DFT results

compound & case & theory & remark & result \\
\hline
alpha-quartz SiO$_2$(0001) bearing 9.7 geminal silanol groups per square nanometer & C atom (in a molecule with no bond to the surface; bonded to H, O and 2 C) of intact adsorbed iPrOH, θ = 0.70 nm⁻² & r²SCAN ΔSCF on r²SCAN+rVV10 geometries & not checked against measurements & core-level C 1s binding-energy shift (relative to C bonded to H, O and 2 C in gaseous iPrOH) -0.20 eV; initial-state part of the C 1s shift (relative to C bonded to H, O and 2 C in gaseous iPrOH) 0.63 eV; final-state (screening) part of the C 1s shift (relative to C bonded to H, O and 2 C in gaseous iPrOH) -0.83 eV \\
bixbyite-phase In$_2$O$_3$(111) after hydroxylation, with 3.4 OH/nm² in bridging positions & C atom (in C2H6Ga; bonded to 3 H and Ga; C-Ga 1.97 Å) of the adsorbed product of the step O-H* + GaMe3 → O-GaMe2* + CH4, θ = 0.56 nm⁻² & PBEsol ΔSCF on r²SCAN+rVV10 geometries & not checked against measurements; the product may have lower forms & core-level C 1s binding-energy shift (relative to C bonded to 3 H and Ga in gaseous GaMe3) -1.36 eV \\
bare anatase TiO2(101) & C atom (in C9H21O3Ti; bonded to H, O and 2 C; C-O 1.41 Å, C-C 1.52 Å) of the adsorbed product of the step Ti(OiPr)4 → Ti(OiPr)3* + OiPr*, coverage 0.86 per nm² & PBEsol ΔSCF on r²SCAN+rVV10 geometries & not checked against measurements; the product may have lower forms & core-level C 1s binding-energy shift (relative to C bonded to H, O and 2 C in gaseous Ti(OiPr)4) 0.76 eV \\
amorphous Al$_2$O$_3$ with 7.2 OH groups/nm² & C atom (bonded to 3 H and C) of intact adsorbed EtNH2, θ = 0.90 nm⁻² & PBEsol ΔSCF on r²SCAN+rVV10 geometries & not checked against measurements; one small patch, and a learned potential made the glass; the surface is metastable, as it has a lower form & core-level C 1s binding-energy shift (relative to C bonded to 3 H and C in gaseous EtNH2) 0.37 eV \\
hydroxylated (001) surface of monoclinic ZrO$_2$ with 7.5 bridging OH groups per nm² & C atom (in C6H16HfN2; bonded to 2 H, N and C; one of 2 alike) of the adsorbed product of the step O-H* + O-Hf(NEtMe)3* → (O)2Hf(NEtMe)2* + HNEtMe (earlier: Hf(NEtMe)4 binds at O-H and loses NEtMe as HNEtMe), θ = 0.93 nm⁻² & HSE06 ΔSCF on r²SCAN+rVV10 geometries & not checked against measurements; the product may have lower forms & core-level C 1s binding-energy shift (relative to C bonded to 2 H, N and C in gaseous Hf(NEtMe)4) -0.45 eV \\
4H-SiC with SiO$_2$ films on its polar faces & C atom (bonded to 4 Si at 1.85 to 2.14 Å; 3.0 Å from the defect's centre; 3.9 Å into the 4H-SiC from the interface at the Si face (0001) of 4H-SiC) at a C vacancy (charge -2; 6.4 Å into the 4H-SiC from the interface at the Si face (0001) of 4H-SiC) in a stack & PBEsol ΔSCF on HSE06 geometries & atoms' shifts narrowly missed their lab check; one small model of the interface & core-level C 1s binding-energy shift (relative to the same atom without the defect) -1.25 eV; initial-state part of the C 1s shift (relative to the same atom without the defect) -1.04 eV; final-state (screening) part of the C 1s shift (relative to the same atom without the defect) -0.21 eV \\
4H-carborundum & Tc substitutional on Si, 4H polytype, charge -1, on the Si site with 4 C at 1.89 to 1.90 Å, atom: C with 3 Si at 1.86 Å and 1 Tc at 2.02 Å, 2.0 Å from the defect & PBEsol ΔSCF on r²SCAN geometries & such values missed their lab check & core-level C 1s binding-energy shift (relative to the same site in the perfect crystal) -0.69 eV; core-level C 1s binding-energy shift (relative to the mean over C's sites in the perfect crystal) -0.66 eV \\
hydroxylated (001) surface of monoclinic HfO$_2$ with 7.6 bridging OH groups per nm² & C atom (in C2H6HfN; bonded to 3 H and N; one of 2 alike) of the adsorbed product of the step O-H* + (O)2Hf(NMe2)2* → (O)3Hf(NMe2)* + HNMe2 (earlier: Hf(NMe2)4 binds at O-H and loses NMe2 as HNMe2, then the grafted group loses NMe2 as HNMe2 to another O-H), θ = 0.95 nm⁻² & r²SCAN ΔSCF on r²SCAN+rVV10 geometries & not checked against measurements; the product may have lower forms & core-level C 1s binding-energy shift (relative to C bonded to 3 H and N in gaseous Hf(NMe2)4, a mean over 8 such atoms) -0.72 eV; initial-state part of the C 1s shift (relative to C bonded to 3 H and N in gaseous Hf(NMe2)4, a mean over 8 such atoms) -0.04 eV; final-state (screening) part of the C 1s shift (relative to C bonded to 3 H and N in gaseous Hf(NMe2)4, a mean over 8 such atoms) -0.68 eV \\
bare Cu(111) slab & C atom (bonded to 2 F, and to 2 Cu of the surface) of intact adsorbed CF2, θ = 1.14 nm⁻² & r²SCAN ΔSCF on r²SCAN+rVV10 geometries & not checked against measurements & core-level C 1s binding-energy shift (relative to C bonded to 2 F in gaseous CF2, after adding the adsorbate-free surface's work function) -7.02 eV; initial-state part of the C 1s shift (relative to C bonded to 2 F in gaseous CF2, after adding the adsorbate-free surface's work function) -0.17 eV; final-state (screening) part of the C 1s shift (relative to C bonded to 2 F in gaseous CF2, after adding the adsorbate-free surface's work function) -6.85 eV \\
adsorbate-free β-Si$_3$N$_4$(0001) & C atom (in C3H7O; bonded to H, O and 2 C) of reacted iPrOH (split into C3H7O (on Si) and H (on N)), θ = 0.67 nm⁻² & PBEsol ΔSCF on r²SCAN+rVV10 geometries & not checked against measurements; the surface is metastable, as it has a lower form; other products may be lower & core-level C 1s binding-energy shift (relative to C bonded to H, O and 2 C in gaseous iPrOH) -0.71 eV \\
bare Mo(110) slab & C atom (in C5H4; bonded to H and 2 C, and to 2 Mo of the surface; one of 2 alike) of the adsorbed product of the step C5H5* → C5H4* + H* (earlier: Cp is adsorbed alone), θ = 0.89 nm⁻² & PBEsol ΔSCF on r²SCAN+rVV10 geometries & not checked against measurements; the product may have lower forms & core-level C 1s binding-energy shift (relative to C bonded to H and 2 C in gaseous CpH, C-C 1.35 to 1.46 Å, after adding the adsorbate-free surface's work function) -0.91 eV \\
bare rutile SnO2(110) & C atom (in C5H7O2; bonded to 3 H and C; one of 2 alike) of reacted acetylacetone (enol) (split into C5H7O2 (on Sn) and H (on O)), coverage 0.78 per nm² & HSE06 ΔSCF on r²SCAN+rVV10 geometries & not checked against measurements; other products may be lower & core-level C 1s binding-energy shift (relative to C bonded to 3 H and C in gaseous Hacac, a mean over 2 such atoms) -0.12 eV \\
clean AlN(10$\bar{1}$0) slab & C atom (bonded to 3 H and N; one of 2 alike) of intact adsorbed SiH3(NMe2), θ = 1.08 nm⁻² & r²SCAN ΔSCF on r²SCAN+rVV10 geometries & not checked against measurements; at best metastable, as a reacted form is lower & core-level C 1s binding-energy shift (relative to C bonded to 3 H and N in gaseous SiH3(NMe2)) -1.22 eV; initial-state part of the C 1s shift (relative to C bonded to 3 H and N in gaseous SiH3(NMe2)) 0.21 eV; final-state (screening) part of the C 1s shift (relative to C bonded to 3 H and N in gaseous SiH3(NMe2)) -1.43 eV \\
bare 2×2 adatom–rest-atom reconstructed (111) face of Si & C atom (bonded to O and 2 C, and to Si of the surface) of intact adsorbed acetylacetone (enol), θ = 0.65 nm⁻² & r²SCAN ΔSCF on r²SCAN+rVV10 geometries & not checked against measurements; the real surface's full reconstruction is left out; at best metastable, as a reacted form is lower & core-level C 1s binding-energy shift (relative to C bonded to O and 2 C in gaseous Hacac, 1.25, 1.43 and 1.50 Å from its heavy neighbours) -2.25 eV; initial-state part of the C 1s shift (relative to C bonded to O and 2 C in gaseous Hacac, 1.25, 1.43 and 1.50 Å from its heavy neighbours) 0.13 eV; final-state (screening) part of the C 1s shift (relative to C bonded to O and 2 C in gaseous Hacac, 1.25, 1.43 and 1.50 Å from its heavy neighbours) -2.38 eV \\
bare W(110) slab & C atom (in C8H23HfN4; bonded to 3 H and N; one of 7 alike) of reacted Hf(NMe2)4 (split into C8H23HfN4 (on W) and H (on W)), θ = 0.88 nm⁻² & r²SCAN ΔSCF on r²SCAN+rVV10 geometries & not checked against measurements; other products may be lower & core-level C 1s binding-energy shift (relative to C bonded to 3 H and N in gaseous Hf(NMe2)4, a mean over 8 such atoms, after adding the adsorbate-free surface's work function) -0.41 eV; initial-state part of the C 1s shift (relative to C bonded to 3 H and N in gaseous Hf(NMe2)4, a mean over 8 such atoms, after adding the adsorbate-free surface's work function) 1.91 eV; final-state (screening) part of the C 1s shift (relative to C bonded to 3 H and N in gaseous Hf(NMe2)4, a mean over 8 such atoms, after adding the adsorbate-free surface's work function) -2.32 eV \\
hydroxylated hexagonal La2O3(0001), with 10.0 OH per nm² & C atom (in C2H6AlO; bonded to 3 H and C) of the adsorbed product of the step O-AlEt2* + H2O → O-AlEt(OH)* + C2H6 (earlier: AlEt3 monomer binds at O-H and loses Et as C2H6), coverage 0.83 per nm² & PBEsol ΔSCF on r²SCAN+rVV10 geometries & not checked against measurements; one of several forms of this termination; the surface is metastable, as it has a lower form; the product may have lower forms; a little less sure, as it converged slowly & core-level C 1s binding-energy shift (relative to C bonded to 3 H and C in gaseous AlEt3) -1.35 eV \\
amorphous InGaZnO4 with 6.9 OH per nm² & C atom (in C6H16N2Zr; bonded to 3 H and N; one of 2 alike) of the adsorbed product of the step O-H* + O-Zr(NEtMe)3* → (O)2Zr(NEtMe)2* + HNEtMe (earlier: Zr(NEtMe)4 binds at O-H and loses NEtMe as HNEtMe), coverage 0.86 per nm² & r²SCAN ΔSCF on r²SCAN+rVV10 geometries & not checked against measurements; one small patch, and a learned potential made the glass; the surface is metastable, as it has a lower form; the product may have lower forms & core-level C 1s binding-energy shift (relative to C bonded to 3 H and N in gaseous Zr(NEtMe)4, a mean over 4 such atoms) -0.59 eV; initial-state part of the C 1s shift (relative to C bonded to 3 H and N in gaseous Zr(NEtMe)4, a mean over 4 such atoms) 0.33 eV; final-state (screening) part of the C 1s shift (relative to C bonded to 3 H and N in gaseous Zr(NEtMe)4, a mean over 4 such atoms) -0.92 eV \\
Ru(0001), with a quarter layer of O in hcp hollows (2×2) & C atom (bonded to 3 H and C; 2.8 Å above the adsorbate-free surface's top heavy atom; one of 2 alike) of intact adsorbed Mo(NtBu)2(NMe2)2, coverage 0.57 per nm² & PBEsol ΔSCF on r²SCAN+rVV10 geometries & not checked against measurements & core-level C 1s binding-energy shift (relative to C bonded to 3 H and C in gaseous Mo(NtBu)2(NMe2)2, after adding the adsorbate-free surface's work function) -0.13 eV \\
NH-terminated TiN(111) (1 ML of NH on the sites of the next N layer) & C atom (in C6H18N3Ti; bonded to 3 H and C; one of 2 alike) of the adsorbed product of the step N-Ti(NEtMe)3* + NH3 → N-Ti(NH2)(NEtMe)2* + HNEtMe (earlier: Ti(NEtMe)4 binds at N-H and loses NEtMe as HNEtMe), θ = 1.08 nm⁻² & PBEsol ΔSCF on r²SCAN+rVV10 geometries & not checked against measurements; an idealized termination; the product may have lower forms; the hole is probably overscreened in this small cell; a charge-transfer final state, so the main line may lie higher & core-level C 1s binding-energy shift (relative to C bonded to 3 H and C in gaseous Ti(NEtMe)4, after adding the adsorbate-free surface's work function) -1.67 eV \\
(2×2)-O_fcc/Ir(111) at θ_O = 0.25 & C atom (bonded to H, 2 C and Ru; one of 7 alike) of intact adsorbed Ru(EtCp)2, θ = 0.98 nm⁻² & r²SCAN ΔSCF on r²SCAN+rVV10 geometries & not checked against measurements; partly dissociated, with a bond stretched by over 18%; the hole is probably overscreened in this small cell & core-level C 1s binding-energy shift (relative to C bonded to H, 2 C and Ru in gaseous Ru(EtCp)2, a mean over 7 such atoms, after adding the adsorbate-free surface's work function) 0.90 eV; final-state (screening) part of the C 1s shift (relative to C bonded to H, 2 C and Ru in gaseous Ru(EtCp)2, a mean over 7 such atoms, after adding the adsorbate-free surface's work function) -1.35 eV \\
bare Rh(111) slab & C atom (in CH3; bonded to 3 H, and to 3 Rh of the surface) of the adsorbed product of the step Pt(MeCp)Me3 → Pt(MeCp)Me2* + Me*, θ = 1.01 nm⁻² & RPBE ΔSCF on r²SCAN+rVV10 geometries & not checked against measurements; the product may have lower forms & core-level C 1s binding-energy shift (relative to C bonded to 3 H and C in gaseous Pt(MeCp)Me3, after adding the adsorbate-free surface's work function) -1.77 eV \\
pristine (001) facet of C54-type TiSi$_2$ & C atom (bonded to O and S, and to Si and Ti of the surface) of intact adsorbed COS, θ = 0.64 nm⁻² & RPBE ΔSCF on r²SCAN+rVV10 geometries & not checked against measurements; the thin slab distorts; the surface is metastable, as it has a lower form; partly dissociated, with a bond stretched by over 18% & core-level C 1s binding-energy shift (relative to C bonded to O and S in gaseous COS, after adding the adsorbate-free surface's work function) -6.34 eV \\
unfunctionalized (10$\bar{1}$0) face of ZnO in the wurtzite structure & C atom (in C5HF6O2; bonded to 3 F and C; one of 2 alike) of reacted hexafluoroacetylacetone (enol) (split into C5HF6O2 (on Zn) and H (on O)), θ = 0.75 nm⁻² & PBEsol ΔSCF on r²SCAN+rVV10 geometries & not checked against measurements; other products may be lower & core-level C 1s binding-energy shift (relative to C bonded to 3 F and C in gaseous Hhfac, a mean over 2 such atoms) -1.57 eV \\
clean MgO(100) slab & C atom (bonded to O and Co; one of 2 alike) of intact adsorbed CoCp(CO)2, θ = 0.71 nm⁻² & r²SCAN ΔSCF on r²SCAN+rVV10 geometries & not checked against measurements; less sure, as electrons probably drifted into a level that the hole pulls down & core-level C 1s binding-energy shift (relative to C bonded to O and Co in gaseous CoCp(CO)2) -0.32 eV; final-state (screening) part of the C 1s shift (relative to C bonded to O and Co in gaseous CoCp(CO)2) -1.02 eV \\